First-principles data

Calculations on L12 Ni3Cr (ε_[001] = +2%, uniaxial) with MS-PBEl yield a N(E) within ~0.2 eV of E_F of 0.938 states/eV per atom, a mean carrier speed at the Fermi energy of 2.166 10⁵ m/s, a spin polarization P close to the Fermi level of 74.58 %, a maximum local spin moment of 2.623 Bohr magnetons, an energy relative to the unstrained structure of 1.931 meV per atom and a uniaxial tensile stress (negative in compression) of 3.678 GPa.